When ScPdIn2 in C2/m is calculated with PET-MAD-S 1.6 (machine-learned potential), the G_Hill is 25.97 GPa, the Young's modulus (Voigt–Reuss–Hill average) is 69.46 GPa, the Poisson's ratio (Hill) is 0.337, the longitudinal sound velocity v_l (polycrystalline) is 3.673 km s⁻¹, the speed of sound (shear waves, polycrystal) is 1.819 km s⁻¹ and the elastic Debye temperature θ_D is 223.4 K.
We ran vdW-DF2 on KAgSe in P4/nmm and found that its G_Hill is 11.03 GPa, its Young's modulus (Voigt–Reuss–Hill average) is 28.96 GPa, its elastic tensor component C11 is 41.73 GPa, its elastic tensor component C12 is 13.09 GPa, its elastic tensor component C13 is 20.32 GPa and its elastic tensor component C33 is 42.62 GPa.
We ran SevenNet-l3i5 (machine-learned potential) on Fe6CoNi3 in P4mm and found that its G_Hill is 71.01 GPa, its Young's modulus (Voigt–Reuss–Hill average) is 168.1 GPa, its elastic tensor component C11 is 218.8 GPa, its elastic tensor component C12 is 2.53 GPa, its elastic tensor component C13 is 58.38 GPa and its elastic tensor component C33 is 127.2 GPa.
When HgGePAs in Cc is calculated with MACE-MPA-0 (machine-learned potential), the G_Hill is 17.59 GPa, the Young's modulus (Voigt–Reuss–Hill average) is 47.77 GPa, the highest Γ-point phonon frequency of the simulation cell is 307.4 cm^-1, the Poisson's ratio (Hill) is 0.358, the longitudinal sound velocity v_l (polycrystalline) is 3.511 km s⁻¹ and the speed of sound (shear waves, polycrystal) is 1.653 km s⁻¹.
When Sc5GeSeS4 in C2/m is calculated with PET-OMAD-S (machine-learned potential), the G_Hill is 50.35 GPa, the Young's modulus (Voigt–Reuss–Hill average) is 123.7 GPa, the highest Γ-point phonon frequency of the simulation cell is 305.8 cm^-1, the Sc5GeSe5–Sc5GeS5 mixing energy (C2/m endmembers as reference) is -1.376 meV per atom, the Poisson's ratio (Hill) is 0.229 and the longitudinal sound velocity v_l (polycrystalline) is 6.065 km s⁻¹.
When CuIn4AlSe8 in P-42m is calculated with optB88-vdW, the G_Hill is 16.40 GPa, the Young's modulus (Voigt–Reuss–Hill average) is 42.27 GPa, the elastic tensor component C11 is 46.84 GPa, the elastic tensor component C12 is 25.77 GPa and the elastic tensor component C13 is 27.25 GPa.
When Ba2PtSi in Amm2 is calculated with PET-OMat-S (machine-learned potential), the G_Hill is 10.30 GPa, the Young's modulus (Voigt–Reuss–Hill average) is 28.33 GPa, the Poisson's ratio (Hill) is 0.375, the longitudinal sound velocity v_l (polycrystalline) is 2.815 km s⁻¹, the speed of sound (shear waves, polycrystal) is 1.260 km s⁻¹ and the elastic Debye temperature θ_D is 133.5 K.
We ran DFT (PBEsol) on chalcopyrite cadmium tin phosphide and found that its G_Hill is 30.16 GPa, its Young's modulus (Voigt–Reuss–Hill average) is 78.38 GPa, its elastic tensor component C11 is 91.23 GPa, its elastic tensor component C12 is 51.88 GPa, its elastic tensor component C13 is 52.43 GPa and its elastic tensor component C33 is 89.55 GPa.